Calculated properties

Compound	Case	Method	Remark	Result
HCl-mediated Ge–O cleavage of Ge(OH)3-OSiH3 in water (cluster model for the oxide of SiGe)	3 more waters included explicitly, 1 mol dm⁻³ etchant with its components already associated, proceeds associatively	r2SCAN-D4/SMD//B3LYP-D4	this method missed its lab check; the change with temperature is unreliable	log10 of the Eyring rate per bond in s⁻¹ (80 °C, 1 mol/L of preassociated etchant) 6.2
Si-F cleavage reaction between the OH⁻ anion and halogen-etched silicon in aqueous media (cluster model: Si(SiH3)3-F)	2 additional explicit water molecules, 1 M etchant, associative mechanism	PBE0-D3(BJ)/SMD//B3LYP-D4	this method missed its lab check; the change with temperature is unreliable; rough, as its top isn't a saddle	log10 of the Eyring rate per bond in s⁻¹ (80 °C, 1 mol/L of etchant) 6.1